Ni2AlP (P21/c) was studied in HSE06, where its density of states N(E) averaged over approximately EF ± 0.4 eV equals 0.223 states/eV per atom.
hexagonal InAuZr (#186) was studied in r²SCAN, where its density of states N(E) averaged over approximately EF ± 0.2 eV equals 0.272 states/eV per atom.
Within HSE06, Cd at the Ir position (Cd_Ir) in A15 IrCr3 (1 in 8) is found to have a substitution energy of 2.6 eV.
Within PBEsol, the (110) surface of Ta4Ru3Al (P4/mmm) (10.6 Å film) is found to have a density of states N(E) averaged over approximately EF ± 0.2 eV of 0.599 states/eV per atom.
Mn at the Ag position (Mn_Ag) in cubic TiAg3NaTe4 (#215) (1 in 12) was studied in PBEsol, where its substitution energy equals 0.7 eV.
Within r²SCAN, Te at the I position (Te_I) in rhombohedral CaI2 (#166) (1 in 24) (remark: doubtful: differences from other cells or methods may come from unequal k-meshes, smearings or other settings) is found to have a largest local magnetic moment (spin contribution) of 0.604 μB.
Within r²SCAN, alpha-Si3N4 (#159) is found to have a lattice constant a of 7.752 Å and a c-axis length of 5.619 Å. In the lab, it shows a = 7.748, c = 5.618 Å (α, 298 K).
Sc4Ir3 (R-3m) was studied in PBEsol, where its volume per atom equals 18 Å³/atom.
Within r²SCAN, orthorhombic Zn8AuAg3Zr4 (#44) is found to have a volume per atom of 17 Å³/atom.
Within PBEsol, hexagonal AuTi4C2As (#187) (remark: without LO-TO splitting) is found to have a top zone-centre optical mode of 622 1/cm.
Within PET-OMAD-S (machine-learned potential), Sn6SiGe3 (Imm2) is found to have a VRH shear modulus G of 21.29 GPa, a Hill-averaged Young's modulus of 55.72 GPa, a maximum zone-centre vibrational frequency of the computational cell of 323.7 1/cm, a mixing energy relative to Sn3Si2 and Sn3Ge2 in the Imma structure of 1.955 meV per atom, a Poisson's ratio (Voigt–Reuss–Hill average) of 0.309 and an empirically predicted hardness HV of 3.215 GPa.
The neutral Ca vacancy (V_Ca) in a sheet of CaSr2I6 (45-atom cell, from the pure elements) was studied in r2SCAN+D3(BJ)-ATM (remark: doubtful: it includes the strain energy of another functional's geometry), where its formation energy equals 7.3 eV.